Simulation summary

| crystal | system | functional | remark | Rice-Wang change in the work of separation per solute atom (negative if embrittling) (solute at its most stable site on either fracture surface) [eV] |
|---|---|---|---|---|
| Ru segregated at the Σ5 (210)[001] symmetric tilt grain boundary in bcc Mo | solute coverage of one atom per 0.89 nm² | RPBE | only its sign in r2SCAN was checked against measurements; the fracture surfaces are metastable | -0.09 |